HSEsol predicts that the (110) surface plane of Rb₂VF₂Cl₄ (C2/m) (d_slab = 5.6 Å) has a calculated band gap E_g of 3.07 eV.
HSE predicts that a (110)-oriented film of CuGaTe₂ (film thickness ~8 Å) has a calculated E_g (direct) of 1.911 eV.
DFT-LDA gives a (100) film of Ir3Ni (about 8 Å thick) a workfunction of 5.25 eV.
GGA-PBEsol gives the (100) surface plane of Sr₂TaO₄ (I4/mmm) (d_slab = 8.0 Å) a mean density of states in a window of roughly ±0.2 eV centred on E_F of 0.378 states/eV per atom.
HSE gives the (100) surface of Pb5S3SeTe (Imm2) (4.3 Å film) a calculated band gap E_g of 1.45 eV.
GW (G0W0@HSE06) predicts that an O substitutional on N (site 2 of 3) in GaAl₅N₅P (R3) (sublattice concentration 1/10) (remark: doubtful) has a calculated width of the largest electronic gap close to E_F of 1.742 eV.
HSE gives MgZn2O3 (Cc) a minimum atomic pair distance r_min of 1.964 Å.
GGA-PBEsol predicts that neutral interstitial In in RbHg₂InTe₄ (I222) (calculated in a cell of 32 atoms) has a maximum host-atom displacement Δr_max of 1.221 Å.